First-principles data

compound; system; method; remark; result
fluorinated monoclinic HfO2(-111), with 18.3 F per nm²; "surface O atom (bonded to 3 Hf; 4.7 Å below the adsorbate-free surface's top heavy atom; one of 3 alike) beside intact adsorbed acetylacetone (enol), coverage 0.76 per nm²"; HSE06 ΔSCF on r²SCAN+rVV10 geometries; "its lab check passed, but had no case like this; the surface is metastable, as it has a lower form; a bond of the surface opens"; "binding energy Eb of the oxygen 1s level with respect to the vacuum level of the surface without adsorbates (calibrated to one measured line) 537.48 eV; O 1s relative binding energy (substrate line set to zero) -0.47 eV"
amorphous Si3N4 with 4.3 NH2 and 4.3 NH per nm²; "O atom (in C6MoO6; bonded to C; 2.2 Å above the adsorbate-free surface's top heavy atom; one of 4 alike) of reacted Mo(CO)6 (turned into C6H2MoNO6 (with NH2 from the slab, on Si)), coverage 0.86 per nm²"; r²SCAN ΔSCF on r²SCAN+rVV10 geometries; "its lab check passed, but had no case like this; one small patch, and a learned potential made the glass; the surface is metastable, as it has a lower form; other products may be lower"; binding energy Eb of the oxygen 1s level with respect to the vacuum level of the surface without adsorbates (calibrated to one measured line) 537.27 eV
bare MgO(100) surface; "surface O atom (bonded to H and 5 Mg; donating 2 H bonds to O; 0.1 Å above the adsorbate-free surface's top heavy atom) beside reacted acetic acid (split into C2H3O2 (on Mg) and H (on O)), surface coverage 0.71 nm⁻²"; r²SCAN ΔSCF on r²SCAN+rVV10 geometries; other products may be lower; "binding energy Eb of the oxygen 1s level with respect to the vacuum level of the surface without adsorbates (calibrated to one measured line) 536.23 eV; O 1s relative binding energy (substrate line set to zero) 2.36 eV; initial-state part of BE(O 1s) − BE(substrate O 1s) 1.83 eV; final-state (screening) contribution to the O 1s binding energy shift from the substrate line 0.53 eV"
bare α-Al2O3(0001); "surface O atom (bonded to 3 Al, and to Zr of the adsorbate; 0.1 Å below the adsorbate-free surface's top heavy atom; one of 3 alike) beside intact adsorbed Zr(NMe2)4, coverage 0.73 per nm²"; r²SCAN ΔSCF on r²SCAN+rVV10 geometries; its lab check passed, but had no case like this; "binding energy Eb of the oxygen 1s level with respect to the vacuum level of the surface without adsorbates (calibrated to one measured line) 535.68 eV; O 1s relative binding energy (substrate line set to zero) 0.34 eV; initial-state part of BE(O 1s) − BE(substrate O 1s) 0.42 eV; final-state (screening) contribution to the O 1s binding energy shift from the substrate line -0.08 eV"
amorphous SiO2 with 4.1 OH groups/nm²; "O atom (in a molecule with no bond to the surface; bonded to H and C; accepting an H bond from O, donating an H bond to O) of intact adsorbed MeOH, surface coverage 0.69 nm⁻²"; PBEsol ΔSCF on r²SCAN+rVV10 geometries; "its lab check passed, but had no case like this; one small patch, and a learned potential made the glass; the surface is metastable, as it has a lower form"; "binding energy Eb of the oxygen 1s level with respect to the vacuum level of the surface without adsorbates (calibrated to one measured line) 538.79 eV; O 1s relative binding energy (substrate line set to zero) 0.63 eV"
Mo(110) slab with a p(2×1) array of O adatoms in threefold-coordinated hollows (½ monolayer); O atom (bonded to H, and to 3 Mo of the surface) of intact adsorbed OH, surface coverage 0.89 nm⁻²; r²SCAN ΔSCF on r²SCAN+rVV10 geometries; -; O 1s XPS peak position on a Fermi-referenced binding-energy scale calibrated with one measured line 532.12 eV
amorphous InGaZnO4 with 6.9 OH groups/nm²; "surface O atom (bonded to H, Zn and Ga; donating an H bond to O; 0.5 Å below the adsorbate-free surface's top heavy atom) beside reacted MeOH (split into CH3O (on Ga) and H (on O)), surface coverage 0.86 nm⁻²"; HSE06 ΔSCF on r²SCAN+rVV10 geometries; "its lab check passed, but had no case like this; one small patch, and a learned potential made the glass; the surface is metastable, as it has a lower form; other products may be lower"; "binding energy Eb of the oxygen 1s level with respect to the vacuum level of the surface without adsorbates (calibrated to one measured line) 536.18 eV; O 1s relative binding energy (substrate line set to zero) 1.65 eV"
clean monoclinic ZrO2(-111) surface; "O atom (in C2H3O2; bonded to C, and to Zr of the surface; one of 2 alike) of reacted acetic acid (split into C2H3O2 (on Zr) and H (on O)), surface coverage 0.75 nm⁻²"; PBEsol ΔSCF on r²SCAN+rVV10 geometries; "its lab check passed, but had no case like this; other products may be lower"; "binding energy Eb of the oxygen 1s level with respect to the vacuum level of the surface without adsorbates (calibrated to one measured line) 537.16 eV; O 1s relative binding energy (substrate line set to zero) 1.83 eV"
(2×2)-O_fcc/Ir(111) at θ_O = 0.25; O atom (bonded to N) of intact adsorbed NO, surface coverage 0.98 nm⁻²; PBEsol ΔSCF on r²SCAN+rVV10 geometries; -; O 1s XPS peak position on a Fermi-referenced binding-energy scale calibrated with one measured line 532.85 eV
silicon (100) surface in the 2×1 reconstruction with one hydrogen atom bonded to each dimer atom; "O atom (in O2S; bonded to S, and to Si of the surface) of reacted SO2 (inserted into a surface Si-Si bond), surface coverage 0.85 nm⁻²"; PBEsol ΔSCF on r²SCAN+rVV10 geometries; "its lab check passed, but had no case like this; other products may be lower"; binding energy Eb of the oxygen 1s level with respect to the vacuum level of the surface without adsorbates (calibrated to one measured line) 536.36 eV
bare TiN(100) surface; O atom (bonded to C and Al, and to Ti of the surface) of intact adsorbed AlMe2(OiPr), surface coverage 0.86 nm⁻²; PBEsol ΔSCF on r²SCAN+rVV10 geometries; "its lab check passed, but had no case like this; the hole is probably overscreened in this small cell"; O 1s XPS peak position on a Fermi-referenced binding-energy scale calibrated with one measured line 532.42 eV
a-HfO2 on a-InGaZnO4; mean line of the regular O atoms inside the amorphous HfO2 in a stack; HSE06 ΔSCF; "one small model of the interface; the band offset between the layers probably has the wrong sign"; EB(O 1s) with respect to the VBM of a-InGaZnO4, calibrated with a single experimental peak 527.08 eV